Within HSE06, the (001) surface plane of magnesium rhodium silicide MgRh2Si [Cmcm] (17.5 Å thick film) (remark: doubtful: it includes the strain energy of another functional's geometry) is found to have an E_surf of 1.9 J/m².
Within r²SCAN, the (110) surface plane of Sc-Au-Zn compound ScAu2Zn [Fm-3m] (4.6 Å thick film) is found to have an E_surf of 1.1 J/m².
the (0001) Mn surface [P63/mmc] (4.0 Å thick film) was studied in vdW-DF3-opt1, where its E_surf equals 3.0 J/m².
Within PET-OMat-S (machine-learned potential), the (100) surface plane of Ti-Pt-Ni compound Ti2PtNi2 [P4/mbm] (6.7 Å thick film) is found to have an E_surf of 2.1 J/m².
The (110) surface plane of palladium nickel telluride Pd2NiTe4 [C2/m] (7.6 Å thick film) was studied in GGA-PBEsol, where its E_surf equals 0.5 J/m².
Within r²SCAN, the (100) surface of TlF3 [Pnma] (8.8 Å film) is found to have an E_surf of 0.9 J/m².
The (11-20) surface plane of strontium bismuth oxide SrBi2O6 [P-31m] (5.6 Å thick film) was studied in GGA-PBEsol, where its E_surf equals 0.9 J/m².
Within BEEF-vdW, the (100) surface of NbTe4 [P4/mcc] (13.0 Å film) is found to have an E_surf of 0.2 J/m².
Within GGA-PBEsol, the (001) surface plane of Au-Ga-Al compound Au3Ga2Al [Pmmn] (5.2 Å thick film) is found to have an E_surf of 0.8 J/m².
the (101) α″-Fe8N surface (4.1 Å thick film) was studied in r²SCAN+SOC (remark: doubtful: it includes the strain energy of another functional's geometry), where its E_surf equals 2.6 J/m².
The (100) surface plane of magnesium zinc selenide MgZn4Se5 [I-4] (18.0 Å thick film) was studied in BEEF-vdW (remark: doubtful: it includes the strain energy of another functional's geometry), where its E_surf equals 0.7 J/m².
The (0001) surface plane of plutonium chloride PuCl3 [P63/m] (8.3 Å thick film) was studied in r²SCAN, where its E_surf equals 0.2 J/m².
Within r²SCAN+rVV10, the (100) surface plane of Hf-Ag-Zn compound Hf2AgZn2 [P4/mbm] (10.0 Å thick film) is found to have an E_surf of 2.3 J/m².
Within MS1, the (101) SrCuAsF surface [P4/nmm] (11.0 Å thick film) (remark: doubtful: it includes the strain energy of another functional's geometry) is found to have an E_surf of 0.7 J/m².
Within r²SCAN, the (110) surface plane of Mg-Y-Cu compound Mg2Y2Cu [Ibam] (11.5 Å thick film) is found to have an E_surf of 1.0 J/m².
Within HSE06, the (100) CrB-type VB surface (4.5 Å thick film) (remark: doubtful: it includes the strain energy of another functional's geometry) is found to have an E_surf of 4.8 J/m².
Within GGA-PBEsol, the (001) surface plane of thallium tantalum selenide TlTaSe3 [Pnma] (14.7 Å thick film) is found to have an E_surf of 0.1 J/m².
Within LDA, the (010) surface of La2CoAg [P21/m] (11.1 Å film) (remark: doubtful: it includes the strain energy of another functional's geometry) is found to have an E_surf of 1.2 J/m².
Within SevenNet-l3i5 (machine-learned potential), the (010) surface plane of niobium cobalt boride NbCo2B2 [Cmc21] (14.2 Å thick film) is found to have an E_surf of 2.8 J/m².
Within r²SCAN+rVV10, the (10-10) surface of Ca3NiAl3Si2 [P-62m] (17.7 Å film) is found to have an E_surf of 1.3 J/m².
Within r²SCAN, the (11-20) surface plane of calcium mercury oxide CaHgO2 [R-3m] (7.1 Å thick film) is found to have an E_surf of 0.7 J/m².
Within r²SCAN+SOC, the (10-10) surface plane of magnesium zirconium antimonide MgZrSb2 [P-3m1] (3.5 Å thick film) (remark: doubtful: it includes the strain energy of another functional's geometry) is found to have an E_surf of 0.9 J/m².
The (10-11) surface plane of Pt-Ag compound Pt7Ag6 [R-3m] (4.5 Å thick film) was studied in EAM (force field), where its E_surf equals 1.7 J/m².
Within LAK, the (100) surface plane of magnesium zirconium titanium oxide MgZrTiO5 [C2/m] (10.0 Å thick film) (remark: doubtful: it includes the strain energy of another functional's geometry) is found to have an E_surf of 1.5 J/m².
The (110) surface plane of magnesium lanthanum germanide Mg3La4Ge [P4/mmm] (13.9 Å thick film) was studied in GGA-PBEsol, where its E_surf equals 0.8 J/m².
The (100) surface plane of calcium manganese rhodium phosphide CaMnRhP2 [I-4m2] (7.9 Å thick film) was studied in PET-OMat-S (machine-learned potential), where its E_surf equals 1.3 J/m².
Within TM, the (010) Al5P4As surface [Cm] (3.9 Å thick film) (remark: doubtful: it includes the strain energy of another functional's geometry) is found to have an E_surf of 0.8 J/m².
The (100) surface plane of lanthanum yttrium phosphide LaY4P5 [Immm] (8.0 Å thick film) was studied in r²SCAN, where its E_surf equals 1.5 J/m².
Within r²SCAN, the (110) surface plane of barium silver antimonide BaAg2Sb2 [P4/nmm] (4.8 Å thick film) is found to have an E_surf of 0.6 J/m².
Within GGA-PBEsol, the (11-20) surface plane of Co-Pd-Ni compound CoPd2Ni4 [R3m] (3.9 Å thick film) is found to have an E_surf of 2.3 J/m².
Within PET-OMat-S (machine-learned potential), the (11-20) Pb5STe4 surface [R-3m] (6.7 Å thick film) is found to have an E_surf of 0.4 J/m².
The (001) surface of Cs2Hg3Ge2S8 [P-1] (8.5 Å film) was studied in TM (remark: doubtful: it includes the strain energy of another functional's geometry), where its E_surf equals 0.4 J/m².